Computed values

Ti3Nb2RhSn3 (P6_3/mcm, No. 193) by r²SCAN => net magnetic moment 0.07 μB per atom
OsIrB2 (P-6m2) by r²SCAN => shear modulus 130 GPa, Young's modulus 347 GPa
CaFeF6 (P21/c) by r²SCAN+U (remark: the magnetic order is undecided) => largest atomic moment 3.28 μB, magnetisation 0.00 T, lead of parallel spins over the best other order 0.0 meV per magnetic atom
HfNiSn (P63mc), no spin by r²SCAN => shear modulus 75 GPa, Young's modulus 188 GPa [observed: HfNiSn (half-Heusler, F-43m): shear modulus 65.9 GPa (isotropic polycrystal, printed as c44, RUS), Young's modulus 161.1 GPa (polycrystal, hot-pressed, RUS)]
PdAuSn8 (C222, No. 21) by r²SCAN => shear modulus 24 GPa, Young's modulus 64 GPa
K2Mo3O10 (C2/c, No. 15) by r²SCAN => formation energy -2.21 eV per atom
Li2CaF4 (Cmcm, No. 63) by r²SCAN => formation energy -3.56 eV per atom
9R Li by r²SCAN => formation energy 0.00 eV per atom
TiFeB (Pnma, No. 62) by GGA-PBEsol => density 6.24 g/cm³, states at Fermi level 0.57 per eV per atom
EuMgPd (Pnma, No. 62) by GGA-PBE => largest atomic moment 6.75 μB, magnetisation 1.15 T, size of the spin polarisation at Fermi level 43 %, lead of parallel spins over the best other order 2 meV per magnetic atom
AuRh(CN)2 (Cmmm) by r²SCAN => volume 13.5 Å³ per atom
cubic K2PtI6 by GGA-PBE => density 4.63 g/cm³, energy above competing phases 13 meV/atom, cohesive energy 2.43 eV/atom [observed: density 5.18 g/cm³]
K3NaAlH6 (P-3m1, No. 164) by r²SCAN => density 1.33 g/cm³, energy above competing phases 49 meV/atom, cohesive energy 2.20 eV/atom
BaMg2Sb2 (P-3m1, No. 164) by HSEsol => computed band gap 1.31 eV
scheelite-type PbWO4 (I4_1/a, No. 88) by r²SCAN => computed band gap 3.66 eV [observed: band gap 3.9 eV (scheelite)]
LiOsO3 (R-3c, No. 167) by r²SCAN linear response, mean field => mean-field Néel temperature by linear response 882 K